Computed values

Task: estimate the DFT-r2SCAN result for Heusler TiFe₂Al (remark: doubtful: the run may have ended in a false, metastable or unconverged electronic or spin state).
Answer: magnetic moment 0.8 μB per atom
As measured, TiFe2Al (phase not stated) has a saturation moment per atom of 0.0275 μB (4.2 K).

Task: estimate the HSE12 result for CoNi₄ (I4/m).
Answer: density of states within about 0.2 eV of the Fermi level 0.258 states/eV per atom, spin polarisation near the Fermi level -31.12 % and largest spin moment on one atom 2.189 μB

Task: estimate the rVV10 result for Si₂C₃ (Imma) (+2.4% biaxial strain in the (010) plane) (remark: doubtful: the k-mesh, or the interpolation on it, may be too coarse).
Answer: density of states within about 0.2 eV of the Fermi level 0.238 states/eV per atom

Q: What does WC give for V₂MoO₈ (Cmm2)?
A: The electron effective mass is 0.95 electron masses.

Task: estimate the vdW-DF-cx result for KBa2O6I (R-3) (-0.8% uniaxial strain along [11-20]) (remark: doubtful: the cells may differ in a second way, such as a distortion that only some of them made, so their differences needn't come from the stated change).
Answer: hole mass (harmonic mean over directions) 2.286 m_e

Task: estimate the r2SCAN+rVV10 result for Co₇Ag (Fm-3m) (on the lattice of Rh7Ag).
Answer: density of states within about 0.2 eV of the Fermi level 0.999 states/eV per atom, spin polarisation near the Fermi level -70.02 % and largest spin moment on one atom 2.094 μB

Q: What does TASK give for TlAsP₂S₆ (P2₁)?
A: The calculated smallest direct gap is 2.526 eV.

Task: estimate the MACE-MPA-0 (machine-learned potential) result for CdPdPtGe₂ (I-4m2) (remark: doubtful: it relaxed to a cell whose proportions differ from the given one's by over 8%).
Answer: elastic constant C11 62.61 GPa, elastic constant C12 114.3 GPa, elastic constant C13 82.80 GPa, elastic constant C33 113.4 GPa and elastic constant C44 -20.02 GPa

Q: What does HSE03 give for WRe₄Al (F-43m)?
A: The lowest optical phonon at the zone centre (negative if imaginary) is 35.95 cm⁻¹.

Q: What does DFT-HSE06 give for La₇YO₁₂ (Pm) (-0.8% biaxial strain in the (001) plane)?
A: The calculated band gap is 3.7 eV.

Task: estimate the DFT (LDA) result for Nb₅Cu₃ (P4/mmm).
Answer: density of states within about 0.2 eV of the Fermi level 0.876 states/eV per atom

Q: What does r2SCAN+rVV10 give for NbSnS₄ (C2/m)?
A: The calculated band gap is 0.0 eV.

Q: What does DFT-HSE06 give for PbBiSbTe₄ (P2₁/m)?
A: The calculated band gap is 0.8 eV.

Task: estimate the WC result for Cs₂MgSnS₄ (I-42m).
Answer: volume 29 Å³ per atom

Q: What does DFT-r2SCAN give for SrInCuS2Se (Cmcm)?
A: The formation energy is -1.1 eV per atom.

Task: estimate the DFT (LDA) result for C₂₆H₁₂Br₄FeO₂S₁₂ (C2/c) (-1% biaxial strain in the (001) plane).
Answer: density of states within about 0.4 eV of the Fermi level 0.107 states/eV per atom, spin polarisation near the Fermi level -36.87 % and largest spin moment on one atom 3.572 μB

Task: estimate the SevenNet-0 (machine-learned potential) result for ScTiTaO₆ (P-31c).
Answer: elastic constant C44 75.79 GPa, Poisson's ratio (Hill average) 0.301, longitudinal speed of sound in a polycrystal 6.673 km/s, transverse speed of sound in a polycrystal 3.558 km/s and elastic Debye temperature 522.0 K

Task: estimate the DFT-r2SCAN result for Sn₂Cd₃Hg₃Se₂Te₆ (P1).
Answer: formation energy -0.3 eV per atom

Task: estimate the MACE-MPA-0 (machine-learned potential) result for HfMn₂Zn₃ (P4/mmm).
Answer: formation energy 0.0 eV per atom

Task: estimate the PET-MAD-S 1.6+D3(BJ) (machine-learned potential) result for Sc₃GaAl₂N₆ (Cm) (+1.6% uniaxial strain along [001]).
Answer: energy relative to the unstrained cell 2.464 meV/atom and uniaxial stress, positive in tension 4.169 GPa

Q: What does DFT-PBEsol give for Cu3AgTiTe4 (I222) (-1.6% biaxial strain in the (001) plane)?
A: The hole mass (harmonic mean over directions) is 0.842 m_e, the energy relative to the unstrained cell is 3.166 meV/atom and the mean in-plane stress, positive in tension is -1.280 GPa.

Task: estimate the SevenNet-l3i5 (machine-learned potential) result for IrCo₄NiGa₂ (R-3m) (remark: without LO-TO splitting).
Answer: highest zone-center phonon 250 cm⁻¹

Q: What does DFT-r2SCAN give for Fe₄CoNi₁₅ (P4/mmm) (-1% uniaxial strain along [110])?
A: The magnetic moment is 1.3 μB per atom.

Q: What does r2SCAN+D3(BJ) give for C12H10Cl2ZnN2O4 (P-1) (+1.5% uniaxial strain along [100])?
A: The calculated smallest direct gap is 2.946 eV.